DFT results

* AlB$_2$ (P6/mmm, no. 191), [11$\bar{2}$0] axis strained by +2.4%, remaining dimensions unchanged: r²SCAN mean distance to the nearest neighbour 1.946 Å, shortest distance from B to its first shell of neighbours 1.731 Å, longest distance from B to its first shell of neighbours 1.759 Å
* MgCaS$_2$ (P4/mmm, no. 123), +3.6% biaxial strain parallel to (001), zero out-of-plane strain: HSE06 mean distance to the nearest neighbour 2.737 Å, shortest distance from S to its first shell of neighbours 2.737 Å, longest distance from S to its first shell of neighbours 2.837 Å
* Sn3Pb2Si3 (P3m1), on the lattice of Sn3Ge2Si3: r²SCAN mean distance to the nearest neighbour 2.504 Å, mean distance from the Pb site to its 4 nearest neighbours 2.578 Å
* NbB2 (Pmmn), on the lattice of WB2: r²SCAN mean distance to the nearest neighbour 1.945 Å, mean distance from the Nb site to its 8 nearest neighbours 2.323 Å